HSE06 on r2SCAN geometries gives an O atom (bonded to 1 In and 2 Ga; 2.59 Å from the defect) at interstitial H (charge +1; as a hydroxyl; nearest metals Zn at 2.3 Å, Ga at 2.4 Å, In at 2.5 Å, In at 2.8 Å and Zn at 3.0 Å) in amorphous InGaZnO4 cooled from the melt at 3 K/ps (remark: such values missed their lab check; a learned potential made the glass; includes a lasting rearrangement of the glass) a nuclear quadrupole coupling constant C_Q of ¹⁷O of 5.97 MHz.